First-principles data

We ran r2SCAN + T-matrix and Boltzmann transport on a B-for-In substitution in indium nitride (charge +1, 1 unpaired electron, B relaxed off the site, no free-carrier scattering, 1e20 defects/cm³) (remark: this method missed its lab check on dopants that give free carriers; the defect's scattering is probably a little low; leaves out scattering by the defect's spin or reorientation) and found that its ⟨τph-def⁻¹⟩ at 0.5 THz (IFC perturbation only) is 0.036 ns⁻¹, its ⟨τph-def⁻¹⟩ at 1 THz (IFC perturbation only) is 0.60 ns⁻¹, its ⟨τph-def⁻¹⟩ at 1.5 THz (IFC perturbation only) is 3.7 ns⁻¹, its ⟨τph-def⁻¹⟩ at 2 THz (IFC perturbation only) is 18 ns⁻¹, its ⟨τph-def⁻¹⟩ at 3 THz (IFC perturbation only) is 66 ns⁻¹ and its ⟨τph-def⁻¹⟩ at 4 THz (IFC perturbation only) is 72 ns⁻¹. When interstitial oxygen close to the interface of a-HfO2 on 1L WSe2 (6.8 Å into the amorphous HfO2 from interface 2, bonded to 3 Hf at charge 0, bonded to 3 Hf at charge -2) is calculated with HSE06+D3(BJ) (remark: one site in one model; its depth differs with its charge), the net spin polarization N↑ − N↓ in charge state -2 is 0.00 Bohr magnetons, the nearest-neighbor distance of the O atom, to Hf, charge state -2 is 2.007 Å and the IAO partial charge on O (charge state -2) is -0.70 e. When an O atom (bonded to 4 In; 2.86 Å from the defect) at an O vacancy (charge 0; the missing O was bonded to 3 In and 1 Ga; nearest metals In at 1.5 Å, In at 2.4 Å, Ga at 2.5 Å, In at 2.6 Å and In at 2.8 Å) in amorphous In-Ga-O with In:Ga = 3:1 is calculated with DFT (r2SCAN) (remark: not checked against measurements; a learned potential made the glass; it may ionize in a larger cell; includes a lasting rearrangement of the glass; with the core hole its sign may differ), the ΔEB(O 1s, initial state) with respect to the pristine-film O average is -0.02 eV and the initial-state contribution to the O 1s binding energy shift, referenced to the same atom with no defect present is 0.29 eV. We ran rev-vdW-DF2 on SiH4 adsorbed on the C6H6-precovered, Si-terminated C54-TiSi2(111) surface (1.7 C6H6/nm²) (1.82 nm² cell) (remark: this method missed its lab check on clean surfaces; a pose with a barely broken bond is lower; an adsorbed state may be short-lived) and found that its chemisorption or physisorption energy (negative if bound) is -0.25 eV. We ran DFT (r2SCAN) on CaO (space group Fm-3m) (in tension along [110], other stresses relaxed) (remark: past the first instability in r2SCAN) and found that its volume change at 32.5% tensile strain is 24.0 %, its volume change at 35% tensile strain is 26.5 % and its volume change at 37.5% tensile strain is 29.0 %. We ran HSE06 on r2SCAN geometries on an O atom (bonded to 3 In and 1 Zn; 3.01 Å from the defect) at an O vacancy (charge +2; the missing O was bonded to 2 In and 2 Zn; nearest metals Zn at 2.2 Å, In at 2.3 Å, In at 2.5 Å, Zn at 2.5 Å and In at 3.4 Å) in In-Ga-Zn oxide (amorphous, 10:1:1 metal atomic ratio) (remark: such values missed their lab check; a learned potential made the glass) and found that its ¹⁷O C_Q is 2.91 MHz. When the reaction Ga-O + NH3 → Ga-NH2 + H-O of one molecule with one Ga-O bond in Ga2O3 glass (at one 1.84 Å bond picked as typical, with the attacked Ga bonded to 4 O, and the leaving O to 3 Ga at angles of 114° and 114° to the bond, with the molecule beside it, before it reacts) is calculated with r2SCAN+rVV10 (remark: a learned potential made the glass; other bonds change too), the Bader charge on Ga at the site of attack is 1.90 e, the Bader charge on the leaving O atom is -1.28 e, the QTAIM charge of the molecule's N atom is -1.32 e and the q_Bader(transferred H) is 0.44 e. When the gas-phase protolysis TiCl4 + PH3 → Ti(PH2)Cl3 + HCl is calculated with transition-state theory with Eckart tunneling on PBE0-D3(BJ)//ωB97X-D3(BJ) (remark: the same calculation in ωB97M-V missed its lab check on rates), the log10 k at 100 °C (high-pressure limit, k in cm³ molecule⁻¹ s⁻¹) is -31.4, the log10 k at 200 °C (high-pressure limit, k in cm³ molecule⁻¹ s⁻¹) is -27.5, the log10 k at 300 °C (high-pressure limit, k in cm³ molecule⁻¹ s⁻¹) is -24.8 and the log10 k at 400 °C (high-pressure limit, k in cm³ molecule⁻¹ s⁻¹) is -22.9. When interstitial H in h-BN (space group P63/mmc) (net spin 1 μB at charge 0 and 0 μB at charge -1) is calculated with hybrid DFT (HSE06) (remark: one charge is never the lowest (negative U); such values missed their lab check), the luminescence band width at 0 K for capture of an electron by the defect with charge 0 is 0.68 eV and the spectral width of the emission at T = 0 K (h⁺ capture, initial q = -1) is 0.52 eV. We ran PBE0-D3(BJ) on r2SCAN+rVV10 geometries on the reaction Ga-O + H2O → Ga-OH + H-O of one molecule with one Ga-O bond in InGaZnO4 glass (at one 1.84 Å bond picked as typical, with the attacked Ga bonded to 4 O, and the leaving O to 2 Ga and 1 Zn at angles of 115° and 122° to the bond) (remark: barely checked against measurements; a learned potential made the glass; other bonds change too; probably about 0.2 eV too low, to judge by coupled cluster on molecules; the search is unsure in glasses with a metal; includes the molecule's move from another atom, where it may react more easily; the attacked bond doesn't fully break; a higher saddle may lie on the way) and found that its ETS − E(lowest state of the molecule beside the bond) is 1.18 eV. We ran DFT (r2SCAN) on an O atom (bonded to 4 Zn; 3.62 Å from the defect) at an O vacancy holding two H (charge +2; as one H on metal and a hydroxyl; the missing O was bonded to 2 Ga and 1 Zn; nearest metals Ga at 1.7 Å, Zn at 2.0 Å, Ga at 2.9 Å, Zn at 3.0 Å and Ga at 3.3 Å) in amorphous Ga-Zn-O with Ga:Zn = 1:5 (remark: not checked against measurements; a learned potential made the glass; without the cell's charged background, about 0.2 eV higher per unit of positive charge; with the core hole its sign may differ) and found that its ΔEB(O 1s, initial state) with respect to the pristine-film O average is -0.25 eV and its initial-state contribution to the O 1s binding energy shift, referenced to the same atom with no defect present is 0.19 eV. When a Cd-for-Ga substitution neighboring a Fe-for-Ga substitution in gallium nitride (in its lowest form at each charge) is calculated with DFT (r2SCAN) (remark: the spin is unsure; not checked against measurements), the lowest principal value of the elastic dipole tensor for q = +1, EF = E_VBM (positive = expansive) is 6.9 eV, the second-largest principal value of the elastic dipole tensor Pij at q = +1 with the Fermi level at the valence band edge (positive sign for expansion) is 8.1 eV and the largest elastic dipole eigenvalue at charge +1, Fermi energy at the valence-band maximum (positive if the lattice expands) is 12.7 eV. When a free-standing (111) film of 5 cation layers cut from polar orthorhombic (Pca21) HfO2 (polar axis c, with 4 × (O replaced by 2 F) on each face per 45 Å² cell) is calculated with r2SCAN+rVV10 (remark: not checked against measurements; the k-mesh can miss a band edge), the ionisation potential at the negatively polarised face is 8.70 eV and the electron affinity χ of the negatively poled surface is 4.52 eV. When the reaction SiHCl3* → SiCl3* + H* on Si-terminated NiSi2(111) precovered with 7.8 CO per nm² (1.15 nm² cell) is calculated with optB88-vdW//rev-vdW-DF2 (remark: the same calculation in rev-vdW-DF2 missed its lab check on clean surfaces' barriers; the layer has a lower arrangement that the search missed; counts from the reactant's rearranged layer; the top may be too high, as its layer is in a higher form than the reactant's; the layer is metastable; only an estimate, as no saddle converged; it binds differently on the clean surface), the transition-state energy relative to that on the clean surface, both referenced to the gas phase is 1.54 eV. We ran r2SCAN+rVV10 on a substrate-free Hf0.5Zr0.5O2 film with a thickness of 12 cation layers, cut parallel to the (011) plane of the polar Pca21 crystal (polar axis c, Hf and Zr in alternate planes, bare) (remark: not checked against measurements; includes the effect of the field from its faces' net charge; it may have no barrier to the lower form; only metastable) and found that its surface excess energy per unit area relative to the parent crystal, averaged over both sides is 2.273 J m-2, its E − E(bulk monoclinic P21/c) is 481.7 meV per cation and its energy relative to the most stable structure found for this film is 90 meV per cation. When RhHF5 + BH3 → RhH2F4 + BH2F (gas-phase ligand exchange) is calculated with PBE0-D3(BJ)//ωB97X-D3(BJ) (remark: not checked against measurements; a species has a lower, rearranged form; a species is a high-lying quartet, not what would really form), the heat of reaction ΔH at 298 K is -213.3 kJ mol⁻¹.